Simulation summary

Nd2Cu2O5 (space group Pbam); r2SCAN; average vibrational frequency of the neodymium atoms 130 1/cm; average vibrational frequency of the copper atoms 230 1/cm; average vibrational frequency of the oxygen atoms 377 1/cm
pyrite-type zinc diselenide; r2SCAN; average vibrational frequency of the zinc atoms 103 1/cm; average vibrational frequency of the selenium atoms 149 1/cm
Cu2GeSeS2 (space group Imm2); r2SCAN; average phonon frequency ⟨ω⟩ 188 1/cm; TD derived from the average phonon frequency 361 K; maximum phonon gap 40 1/cm; ZPE 35.0 meV/atom; cv at 298 K 0.401 J g⁻¹ K⁻¹
GdRuO4 (space group P-1); r2SCAN; average vibrational frequency of the gadolinium atoms 128 1/cm; average vibrational frequency of the ruthenium atoms 252 1/cm; average vibrational frequency of the oxygen atoms 423 1/cm
CsLiCl2 (space group P4/nmm); r2SCAN+rVV10; average vibrational frequency of the cesium atoms 60 1/cm; average vibrational frequency of the lithium atoms 274 1/cm; average vibrational frequency of the chlorine atoms 131 1/cm
CaMoN3 (space group C2/m); r2SCAN; average vibrational frequency of the calcium atoms 200 1/cm; average vibrational frequency of the molybdenum atoms 251 1/cm; average vibrational frequency of the nitrogen atoms 509 1/cm
La2GaAlO6 (space group C2/m); r2SCAN; average vibrational frequency of the lanthanum atoms 133 1/cm; average vibrational frequency of the gallium atoms 249 1/cm; average vibrational frequency of the aluminum atoms 420 1/cm; average vibrational frequency of the oxygen atoms 416 1/cm
ZnInON (space group Pmc21); r2SCAN; average phonon frequency ⟨ω⟩ 317 1/cm; TD derived from the average phonon frequency 609 K; maximum phonon gap 73 1/cm; ZPE 59.0 meV/atom; cv at 298 K 0.378 J g⁻¹ K⁻¹
GeSi2S6 (space group C2/c); r2SCAN; average vibrational frequency of the germanium atoms 203 1/cm; average vibrational frequency of the silicon atoms 384 1/cm; average vibrational frequency of the sulfur atoms 252 1/cm
K2AgSb (space group Cmcm); r2SCAN+rVV10; average vibrational frequency of the potassium atoms 101 1/cm; average vibrational frequency of the silver atoms 82 1/cm; average vibrational frequency of the antimony atoms 98 1/cm
Ti2FePdSb2 (space group I-42d); r2SCAN; average phonon frequency ⟨ω⟩ 188 1/cm; TD derived from the average phonon frequency 361 K; maximum phonon gap 0 1/cm; ZPE 35.0 meV/atom; cv at 298 K 0.277 J g⁻¹ K⁻¹
Rb2NaGaF6 (space group Fm-3m); r2SCAN; average vibrational frequency of the rubidium atoms 92 1/cm; average vibrational frequency of the sodium atoms 209 1/cm; average vibrational frequency of the gallium atoms 259 1/cm; average vibrational frequency of the fluorine atoms 274 1/cm
PdAuF6 (space group P-1); r2SCAN+rVV10; average vibrational frequency of the palladium atoms 267 1/cm; average vibrational frequency of the gold atoms 110 1/cm; average vibrational frequency of the fluorine atoms 306 1/cm
barium zinc divanadate (space group P2_1/c); r2SCAN; average vibrational frequency of the barium atoms 87 1/cm; average vibrational frequency of the zinc atoms 167 1/cm; average vibrational frequency of the vanadium atoms 412 1/cm; average vibrational frequency of the oxygen atoms 427 1/cm
Na4Mg(SCN)6 (space group P-31c); r2SCAN; average vibrational frequency of the sodium atoms 129 1/cm; average vibrational frequency of the magnesium atoms 300 1/cm; average vibrational frequency of the carbon atoms 757 1/cm; average vibrational frequency of the nitrogen atoms 562 1/cm; average vibrational frequency of the sulfur atoms 220 1/cm
Ba2AsP (space group Cm); r2SCAN+rVV10; average phonon frequency ⟨ω⟩ 125 1/cm; TD derived from the average phonon frequency 239 K; maximum phonon gap 118 1/cm; ZPE 23.2 meV/atom; cv at 298 K 0.252 J g⁻¹ K⁻¹
disilicon tritelluride (space group P-31m); r2SCAN+rVV10; average vibrational frequency of the silicon atoms 261 1/cm; average vibrational frequency of the tellurium atoms 97 1/cm
Ba2BiAlO6 (space group Fm-3m); r2SCAN; average vibrational frequency of the barium atoms 119 1/cm; average vibrational frequency of the bismuth atoms 168 1/cm; average vibrational frequency of the aluminum atoms 322 1/cm; average vibrational frequency of the oxygen atoms 360 1/cm
GeP3 (space group R-3m); r2SCAN+rVV10; average vibrational frequency of the germanium atoms 148 1/cm; average vibrational frequency of the phosphorus atoms 281 1/cm
MgNiGeO4 (space group Imma); r2SCAN+U; average vibrational frequency of the magnesium atoms 353 1/cm; average vibrational frequency of the nickel atoms 237 1/cm; average vibrational frequency of the germanium atoms 298 1/cm; average vibrational frequency of the oxygen atoms 488 1/cm
Ba5Tm8Zn4O21 (space group I4/m); r2SCAN; average vibrational frequency of the barium atoms 108 1/cm; average vibrational frequency of the thulium atoms 144 1/cm; average vibrational frequency of the zinc atoms 199 1/cm; average vibrational frequency of the oxygen atoms 381 1/cm
Ti3SnO8 (space group P2); r2SCAN; average vibrational frequency of the titanium atoms 303 1/cm; average vibrational frequency of the tin atoms 204 1/cm; average vibrational frequency of the oxygen atoms 450 1/cm
TiNbO4 (space group C2/m); r2SCAN+U; average vibrational frequency of the titanium atoms 286 1/cm; average vibrational frequency of the niobium atoms 256 1/cm; average vibrational frequency of the oxygen atoms 422 1/cm
Ba6As3O (space group Cmc2_1); r2SCAN+rVV10; average vibrational frequency of the barium atoms 78 1/cm; average vibrational frequency of the arsenic atoms 107 1/cm; average vibrational frequency of the oxygen atoms 266 1/cm